[DFT (PBEsol)] aluminum at a Σ5 (001) twist grain boundary in face-centered cubic rhodium, 1.38 solute atoms per nm² (remark: the same calculation in r2SCAN missed its lab check): segregation energy at the most stable site, relative to the most stable site in bulk Rh (negative = bound) = -0.20 eV